Calculated properties

Formula; Space group; Theory; Remark; Energy of mixing from BiRuO3 and BiFeO3 in the R3c structure [meV/atom]
Bi2FeRuO6; R3; DFT (r2SCAN); doubtful: it includes the strain energy of another functional's geometry; -4.377